First-principles data

Crystal, Space group, Case, Method, Remark, Result
InGaSeTe, "P3m1, no. 156", "freestanding sheet, 1 layer", HSE06@PBE, doubtful, ionization potential (IP) 5.23 eV
NaBi, -, "(110) film, about 7 Å thick ({100} on the underlying cubic axes), with Rb for the outermost Na", DFT (PBE), -, calculated E_gap 0.00 eV
Lu4P2S3, P-6m2, "Ge substituting for P (site 2 of 2), 1 in 6", DFT-LDA, doubtful, net μ_spin per cell 0.406 μB; largest local magnetic moment (spin contribution) 0.074 μB
La₂Cu₂Cd, "Cmmm, no. 65", -, DFT (PBE), -, DOS near EF (about ±0.2 eV) 0.926 states/eV per atom
α-lead(II) oxide, -, "gallium replacing lead (Ga_Pb), 1 in 16", PET-OMat-S (machine-learned potential), doubtful: it includes the strain energy of another functional's geometry, ΔE_sub 0.35 eV
RhNiAl₂, "P4/mmm, no. 123", -, SevenNet-l3i5 (machine-learned potential), -, enthalpy of formation -0.87 eV per atom
ordered Mg₀.₅Zn₀.₅O, "Pmn2₁, no. 31", "(100) face, 5.0 Å film", DFT (PBE), -, ionization potential (IP) 5.67 eV
SnPbGe₂Si₂₀, "P1, no. 1", -, DFT (PBEsol), -, average bond length from Pb to its 4 closest atoms 2.579 angstrom